compound & space group & system & method & remark & defect formation energy [eV] \\
\hline
Cd1 Hg1 Te4 Zn2 & Amm2, no. 38 & neutral vacant Cd site (Va_{Cd}), 32-atom supercell, referenced to the pure elements & HSE06 & doubtful: it includes the strain energy of another functional's geometry & 3.16 \\